First-principles data

## BiGe2SbS5, two-dimensional crystal, +2.25% biaxial strain in its plane
PW91 results
remark: doubtful
ionization potential: 5.62 eV

## Zr2CN in No. 123, +2.25% uniaxial strain along [100]
DFT-PBEsol results
lowest optical phonon at the zone centre (negative if imaginary): 210.6 cm⁻¹

## LiPbBr3 in Pm-3m
DFT (r2SCAN) results
volume: 40.9 Å³/atom

## ZnMgO2 in No. 156, +3% biaxial strain in the (11-20) plane
rigid-ion Morse (force field) results
energy relative to the unstrained cell: 10.30 meV/atom
mean in-plane stress, positive in tension: 4.921 GPa

## NbTaC2 in No. 164, on the lattice of TaMoC2
SevenNet-l3i5 (machine-learned potential) results
lowest optical phonon at the zone centre (negative if imaginary): 102.1 cm⁻¹

## Mg2SSe in No. 115, +3.6% biaxial strain in the (001) plane, other dimensions held
HSE06@PBE results
theoretical smallest direct gap: 3.406 eV

## TiZrHf2O8 in No. 111, +1.6% uniaxial strain along [100]
MACE-MPA-0+D3(BJ) (machine-learned potential) results
volume: 10.9 Å³/atom

## GaIn3As4 in No. 215
AM05 results
remark: doubtful: the k-mesh, or the interpolation on it, may be too coarse
shear modulus (Hill average): 21.77 GPa
Young's modulus (Hill average): 58.06 GPa
elastic constant C11: 80.18 GPa
elastic constant C12: 47.22 GPa
elastic constant C44: 26.22 GPa
Poisson's ratio (Hill average): 0.334